Calculated properties

With DFT (r2SCAN), we obtain for an O atom (bonded to 2 In and 1 Ga; 3.82 Å from the defect) at interstitial H (charge +1; as a hydroxyl; nearest metals Zn at 2.4 Å, Ga at 2.5 Å, Ga at 2.6 Å, In at 2.8 Å and In at 3.0 Å) in a-InGaZnO4 (low density, 4.75 g/cc) (remark: not checked against measurements; a learned potential made the glass; includes a lasting rearrangement of the glass; without the cell's charged background, about 0.2 eV higher per unit of positive charge; with the core hole its sign may differ) an initial-state O 1s core-level shift (CLS) from the mean O binding energy in the defect-free film of -0.29 eV and an O 1s BE shift (initial state only, same atom, defective minus pristine) of 0.06 eV.